Within r2SCAN-D4/SMD//B3LYP-D4, the aqueous SiH(NH2)2-NHSiH3 + OH⁻ reaction (Si–N cleavage, cluster model of hydrogen-rich nitride or polysilazane) (microsolvated by 3 extra waters, 1 mol/L etchant, associative route) (remark: this method missed its lab check) is found to have a reactant-complex free energy at 25 °C, referenced to the free reactants of 24.1 kJ mol⁻¹, a first transition-state free energy referenced to the reactants at infinite separation (silicon–oxygen bond formation, 25 °C) of 51.5 kJ mol⁻¹, a free energy of intermediate 1 (adduct) at 25 °C with respect to the separated reactants of 15.9 kJ mol⁻¹, a free energy of the hydrogen-transfer transition state TS2 with respect to the isolated reactants at 25 °C of 45.2 kJ mol⁻¹, a ΔG of the second intermediate vs. separated reactants (adduct, 25 °C) of 38.6 kJ mol⁻¹ and a free energy of the third transition state (Si-N bond breaking) with respect to the isolated reactants at 25 °C of 45.2 kJ mol⁻¹.
Within r2SCAN+rVV10, the reaction Hf-O + HF → Hf-F + H-O of one molecule with one Hf-O bond in amorphous HfO2 (at one 1.92 Å bond picked for a low transition state and for a low product, with the attacked Hf bonded to 7 O, and the leaving O to 2 Hf at an angle of 113° to the bond, in the product) (remark: a learned potential made the glass; other bonds change too; the molecule falls apart with no barrier; the attacked bond doesn't fully break) is found to have a Hf(attacked)–O(leaving) distance of 2.06 Å, an interatomic distance from the attacked Hf center to the F of the reacting molecule of 2.24 Å, an interatomic distance between the reacting molecule's F and the migrating H of 2.02 Å and a distance between the leaving O and the transferred H of 0.97 Å.
A Cl atom (in Cl4Si2; bonded to Si; one of 4 alike) of the adsorbed product of the step O-H* + O-Si(SiCl3)Cl2* → (O)2Si(SiCl3)Cl* + HCl (earlier: Si2Cl6 binds at O-H and loses Cl as HCl; SiCl3 = trichlorosilyl) on a-InGaZnO4 (6.9 OH/nm²) (surface concentration Γ = 0.86 nm⁻²) was studied in HSE06 ΔSCF on r2SCAN+rVV10 geometries (remark: not checked against measurements; one small patch, and a learned potential made the glass; the surface is metastable, as it has a lower form; the product may have lower forms), where its Cl 2p3/2 core-level shift with respect to Si-bound Cl in gaseous Si2Cl6 equals -1.19 eV.
B2 CoAl (Pm-3m) was studied in optB88-vdW//rev-vdW-DF2 in VASP, where its formation energy per atom equals -0.61 eV/atom. In experiments on CoAl (Pm-3m), the formation enthalpy is -26.4 kcal/mol (CsCl type).